Na2 P2 Sr1 (No. 139)
functional: HSE06 hybrid DFT
formation energy: -0.64 eV per atom